First-principles data

Formula	Case	Method	Remark	Result
one CO molecule on free-standing monolayer h-BN with a triangular nine-atom hole (six B and three N) whose 9 rim atoms each carry one H	at the transition state for passing through	r2SCAN+rVV10	-	largest harmonic wavenumber from the guest-only partial Hessian (sheet frozen) 2159 cm^-1; ω_harm of the guest (2nd highest mode, fixed sheet) 131 cm^-1; fixed-sheet ν̃_harm of the 3rd highest guest mode 106 cm^-1
antipolar orthorhombic (Pbca) HfO2 with Mg on 3.12% of the cation sites and compensating vacancies on 1.56% of the O sites	clamped to the polar phase's (111) plane at +3% biaxial strain, in its own lowest orientation, one quasi-random Hf31MgO63 cell	HSE06 on r2SCAN+rVV10 geometries	not checked against measurements	total energy relative to the ferroelectric orthorhombic (Pca2_1) film 7.4 meV per formula unit
zinc-blende CdS	point defect Ti(i)	HSE06	a lower state may be missing; less sure for a partly filled d or f shell; this method missed its lab check	transition level (4+/3+) above E_v 0.31 eV; transition level (4+/3+) below E_c 1.79 eV; triple donor level (3+/2+) above E_v 1.14 eV; triple donor level (3+/2+) below E_c 0.96 eV
loss of one H atom from adsorbed CH3NCH2 to the Co/Si-terminated CoSi(100) surface, leaving CH3NCH* and H*	-	harmonic transition-state theory on optB88-vdW//rev-vdW-DF2	the same calculation in rev-vdW-DF2 missed its lab check on barriers	log10 k_fwd (s⁻¹) at 200 °C 8.1; log10 k_fwd (s⁻¹) at 300 °C 9.1; log10 k_fwd (s⁻¹) at 400 °C 9.8; log10 of the reverse rate constant in s⁻¹ at 300 °C, per site at unit coverages 10.1; log10 γ at 300 °C, γ = reaction probability per gas-surface collision 0.0